First-principles data

At the harmonic transition-state theory on optB88-vdW//rev-vdW-DF2 level, the reaction Ru(tmm)(CO)3* + O* → Ru(tmm)(CO)2* + CO2* on Ru(10-11) (tmm: trimethylenemethane) (remark: the same calculation in rev-vdW-DF2 missed its lab check on barriers; only an estimate, as no saddle converged) shows a log10 of the site-normalized forward rate constant in s⁻¹ at unit coverages, 200 °C of -5.9, a log10 of the site-normalized forward rate constant in s⁻¹ at unit coverages, 300 °C of -2.5, a log10 of the site-normalized forward rate constant in s⁻¹ at unit coverages, 400 °C of -0.1 and a log10 kb (s⁻¹ per site, unit coverages) at 300 °C of 0.9.